First-principles data

## Cu impurity at the Σ5 (210)[001] symmetric tilt grain boundary in face-centered cubic Al, substituting for Al 1.3 Å from the boundary plane, one solute atom per 0.89 nm²
DFT-r2SCAN results
remark: this method missed its lab check
ΔE_seg (bulk Al substitutional reference, negative = exothermic segregation): -0.29 eV

## Mg segregant at the Ti-terminated Al(111)/TiN(111) coincidence interface, substituting on the most open Al site, one solute atom per 0.90 nm², matched at 13:12 surface cells, rotated by 16.1°, TiN strained by -1.7% and -1.7%
DFT-r2SCAN results
remark: not checked against measurements; an idealized interface, with no sites tried inside the TiN
ΔE_seg (bulk Al substitutional reference, negative = exothermic segregation): 0.28 eV

## Cu at the coincidence interface of Al(111) with Al2-terminated α-Al2O3(0001), most stable interstitial site, one solute atom per 0.83 nm², matched at 3:1 surface cells, rotated by 30°, Al2O3 strained by 2.8% and 2.8%
DFT-r2SCAN results
remark: not checked against measurements; an idealized interface, with no sites tried inside the Al2O3; the interface's composition is only metastable
ΔE_seg (bulk Al substitutional reference, negative = exothermic segregation): 1.21 eV